When Sb2WO6 (space group C2/m) is calculated with PBEsol, the crystallographic density Dx is 7.040 g/cc, the average nearest-neighbor distance ⟨dNN⟩ is 1.962 Å, the unit-cell edge length a is 16.54 Å, the cell length b is 3.713 Å, the lattice parameter c is 8.268 Å and the conventional-cell β is 103.4 degrees. In the lab, Sb2WO6 (tungstibite, P21212) shows a density of 6.9 g/cm³ (single crystal).
When MoCoGe (space group Pnma) is calculated with r²SCAN, the crystallographic density Dx is 9.540 g/cc, the average nearest-neighbor distance ⟨dNN⟩ is 2.392 Å, the unit-cell edge length a is 6.126 Å, the cell length b is 3.690 Å, the lattice parameter c is 7.007 Å and the mean bond length between the Mo site and its 11 nearest neighbours is 2.739 Å.
We ran r²SCAN on CuInSn (space group Fmm2) and found that its crystallographic density Dx is 7.695 g/cc, its average nearest-neighbor distance ⟨dNN⟩ is 2.743 Å, its unit-cell edge length a is 8.981 Å, its cell length b is 9.019 Å and its lattice parameter c is 12.66 Å.
We ran r2SCAN+D3(BJ) on ZrNiSn (zirconium nickel stannide) (space group Cmcm) and found that its crystallographic density Dx is 8.038 g/cc, its average nearest-neighbor distance ⟨dNN⟩ is 2.534 Å, its unit-cell edge length a is 3.550 Å, its cell length b is 15.46 Å, its lattice parameter c is 4.045 Å and its avg. 1NN shell distance (Sn site) is 2.501 Å. As measured, ZrNiSn (MgAgAs type, F-43m) has a density of 7.81 g/cm³ (X-ray density, X-ray powder diffraction).
When Nb2MoSiGe5 (space group C2) is calculated with r²SCAN, the crystallographic density Dx is 8.002 g/cc, the average nearest-neighbor distance ⟨dNN⟩ is 2.614 Å, the unit-cell edge length a is 4.881 Å, the cell length b is 8.536 Å, the lattice parameter c is 6.704 Å and the conventional-cell β is 90.09 degrees.
We ran r²SCAN on Sc2OsAu (space group P4/mmm) and found that its crystallographic density Dx is 11.07 g/cc, its average nearest-neighbor distance ⟨dNN⟩ is 2.813 Å, its unit-cell edge length a is 3.249 Å, its lattice parameter c is 6.780 Å and its mean bond length between the Au site and its 14 nearest neighbours is 3.096 Å.
We ran PBEsol on Cs2PbCrCl6 (space group Fm-3m) (spins alternating (101) planes) and found that its crystallographic density Dx is 4.194 g/cc and its average nearest-neighbor distance ⟨dNN⟩ is 2.732 Å.
When Fe2Ni4SeS3 (space group Cm) is calculated with r²SCAN, the crystallographic density Dx is 6.957 g/cc, the average nearest-neighbor distance ⟨dNN⟩ is 2.173 Å, the unit-cell edge length a is 10.88 Å, the cell length b is 4.803 Å, the lattice parameter c is 5.508 Å and the conventional-cell β is 120.1 degrees.